Simulation summary

formula  space group  case  method  remark  result  experimental value
ZrRhCoAl  F-43m  -  rev-vdW-DF2  not the ground state  density of states within about 0.2 eV of the Fermi level 0.576 states/eV per atom; mean Fermi velocity 3.149 10⁵ m/s; spin polarisation near the Fermi level 25.61 %; largest spin moment on one atom 0.716 μB  -
W4Si3Ge5  Imm2  at 10 GPa  PET-OMAD-S (machine-learned potential)  without LO-TO splitting  highest zone-center phonon frequency 378 cm⁻¹  -
BaSr2CaO4  Cmmm  -0.8% biaxial strain in the (001) plane  PET-OMat-S (machine-learned potential)  -  energy relative to the unstrained cell 1.290 meV/atom; mean in-plane stress, positive in tension -1.431 GPa  -
ZnO  I4/m  -  r2SCAN+D3(BJ)-ATM  -  mean electronic relative permittivity 3.697; long-wavelength refractive index (mean over directions) 1.923  ZnO (P63mc): refractive index = 2.029 (at 589 nm); ZnO (wurtzite, P63mc): electronic permittivity = 3.7 (298 K)